| Compound | Space group | Theory | Result |
|---|---|---|---|
| rock-salt HoS | - | HSE06 | volumetric mass density 8.04 g/cm^3; energy relative to the most stable decomposition products -26 meV per atom |
| Nb4Fe5Al3 | R-3m | r2SCAN | volumetric mass density 7.10 g/cm^3; cohesive energy E_c 5.22 eV atom⁻¹; N(E_F) 0.825 per eV per atom |
| orthorhombic Be2 Hg1 Te3 | Imm2, #44 | r2SCAN+rVV10 | volumetric mass density 6.41 g/cm^3; cohesive energy E_c 2.99 eV atom⁻¹ |
| trigonal Hf2 Sb1 Se6 | P-31m, #162 | r2SCAN+rVV10 | volumetric mass density 6.74 g/cm^3; energy relative to the most stable decomposition products 49 meV per atom; cohesive energy E_c 4.66 eV atom⁻¹; N(E_F) 0.27 per eV per atom |
| Ni4Al2Ti9O25 | P21/m | r2SCAN | volumetric mass density 4.22 g/cm^3; energy relative to the most stable decomposition products 30 meV per atom; cohesive energy E_c 6.34 eV atom⁻¹ |
| orthorhombic Be1 Cd2 O3 | Cmcm, #63 | r2SCAN | volumetric mass density 6.25 g/cm^3; energy relative to the most stable decomposition products 186 meV per atom; cohesive energy E_c 4.05 eV atom⁻¹ |
| monoclinic Mg3 Mn2 N10 Ti5 | P21/m, #11 | r2SCAN | volumetric mass density 4.87 g/cm^3; energy relative to the most stable decomposition products 17 meV per atom; cohesive energy E_c 5.58 eV atom⁻¹; N(E_F) 0.25 per eV per atom |
| rhombohedral ordered GeSe0.5S0.5 | R3m, #160 | r2SCAN+rVV10 | volumetric mass density 4.90 g/cm^3; energy relative to the most stable decomposition products 81 meV per atom; cohesive energy E_c 3.66 eV atom⁻¹ |
| BaBeTe2 | I-42d | r2SCAN | volumetric mass density 5.29 g/cm^3; cohesive energy E_c 3.75 eV atom⁻¹ |
| HfTe8Cl6 | P-1 | r2SCAN+rVV10 | volumetric mass density 4.85 g/cm^3; energy relative to the most stable decomposition products 3 meV per atom; cohesive energy E_c 3.16 eV atom⁻¹ |
| rhombohedral Mo2 Ni6 O17 V2 | R32, #155 | r2SCAN+U+rVV10 | volumetric mass density 5.07 g/cm^3 |
| Ta4SiB5 | Cmcm | r2SCAN | volumetric mass density 12.52 g/cm^3; energy relative to the most stable decomposition products 23 meV per atom; cohesive energy E_c 7.48 eV atom⁻¹; N(E_F) 0.21 per eV per atom |
| orthorhombic Cs1 Ga1 Sb2 | Cmme, #67 | r2SCAN+rVV10 | volumetric mass density 5.06 g/cm^3; cohesive energy E_c 2.76 eV atom⁻¹ |
| orthorhombic ordered Dy2Te0.5Se2.5 | Fdd2, #43 | r2SCAN+rVV10 | volumetric mass density 6.61 g/cm^3; energy relative to the most stable decomposition products 1 meV per atom |
| rhombohedral Bi4 I1 Li2 | R-3m, #166 | r2SCAN+rVV10 | volumetric mass density 7.57 g/cm^3; energy relative to the most stable decomposition products 129 meV per atom; cohesive energy E_c 2.51 eV atom⁻¹; N(E_F) 0.39 per eV per atom |
| monoclinic Cu3 Hf5 In3 Pt2 Sn2 | Cm, #8 | r2SCAN+rVV10 | volumetric mass density 11.33 g/cm^3; energy relative to the most stable decomposition products 34 meV per atom; cohesive energy E_c 5.42 eV atom⁻¹ |